* O1-NiO₂, -0.8% uniaxial strain along [1-100]: M06-SX theoretical band gap 3.1 eV
* YNiGa [P-6m2]: GGA-PBEsol θD^el 274.8 K
* V4LiCuC2 [P-6m2], on the lattice of V4AuCuC2: HSE theoretical band gap 0.0 eV
* monoclinic In₄AlGaP₂As₄ [#8], +0.75% biaxial strain in the (001) plane: HSE (remark: without LO-TO splitting) highest optical phonon frequency at Γ 354 cm^-1
* monoclinic CoPt₃ [#12]: HSE polycrystalline longitudinal elastic wave velocity vl 4.359 km/s, shear sound speed (polycrystalline) 2.210 km/s, θD^el 301.0 K
* ScBr2I [C2/m]: r2SCAN+rVV10 (remark: without LO-TO splitting) highest optical phonon frequency at Γ 286 cm^-1
* K2SCl4I2 [I4/m]: GGA-PBEsol formation energy -1.0 eV/atom
* SrMgCu2Cd2 [P-3m1]: HSE theoretical band gap 0.0 eV
* monoclinic In₂Te [#12]: r²SCAN (remark: doubtful) lowest optical phonon frequency at Γ (imaginary shown as negative) 22.68 cm^-1
* tetragonal InGa₂AlP₄ [#82]: r²SCAN cell volume per atom 22 Å³/atom
* triclinic Cr₈AlIn [#2]: GGA-PBEsol (remark: not the ground state; doubtful: it relaxed to a cell whose proportions differ from the given one's by over 8%) polycrystalline longitudinal elastic wave velocity vl 6.995 km/s, shear sound speed (polycrystalline) 3.782 km/s, θD^el 545.2 K
* tetragonal Ga₅Sb₂As₃ [#119]: r²SCAN calculated density 5.405 g cm⁻³, avg. NN distance rNN 2.524 Å, a-axis lattice constant 4.145 Å, lattice constant c 29.21 Å, ⟨d⟩ from the Sb site to its 4 NNs 2.610 Å
* ZnSe, +1.8% shear strain between [110] and [001]: TASK theoretical band gap 2.8 eV; vs measured: unstrained ZnSe (F-43m): band gap = 2.8 eV (0 K)
* orthorhombic TiZnNi₆ [#65]: SevenNet-0 (machine-learned potential) (remark: without LO-TO splitting) highest optical phonon frequency at Γ 283 cm^-1
* orthorhombic Sr₂CuGe [#38]: PET-OMAD-S (machine-learned potential) (remark: without LO-TO splitting) highest optical phonon frequency at Γ 238 cm^-1
* CrZrCN [R3m]: r²SCAN (remark: not the ground state) lowest optical phonon frequency at Γ (imaginary shown as negative) 180.0 cm^-1
* monoclinic Cd₃ZnS₃Se [#6]: HSE a-axis lattice constant 6.721 Å, b-axis length 4.106 Å, lattice constant c 7.196 Å, calculated density 4.831 g cm⁻³, avg. NN distance rNN 2.469 Å, conventional unit-cell parameter β 90.40 °
* monoclinic Ag₂In₂Se₃S [#6], -1% uniaxial strain along [010]: PET-OMat-S (machine-learned potential) strain energy 0.322 meV atom⁻¹, applied uniaxial stress (σ > 0 for tension) -0.368 GPa
* monoclinic La₃YSc₄S₁₂ [#6]: r²SCAN conduction-band effective mass 0.98 m_e
* tetragonal Rb₂MnI₄ [#139]: HISS net magnetization 0.0 Bohr magnetons per atom
* orthorhombic Na₂Pd₃O₄ [#71], -2% uniaxial strain along [001]: r²SCAN cell volume per atom 12 Å³/atom
* orthorhombic Ga₂Se₃: HSE03 theoretical lowest direct band-gap energy E_dir 1.510 eV; vs measured: Ga2Se3 (α, sphalerite, F-43m): smallest direct gap = 2.1 eV
* trigonal Pd₉MgZn₂ [#164]: PET-MAD-S 1.6 (machine-learned potential) cell volume per atom 15 Å³/atom
* YMn2Si2 [Fmmm]: SevenNet-l3i5 (machine-learned potential) cell volume per atom 16 Å³/atom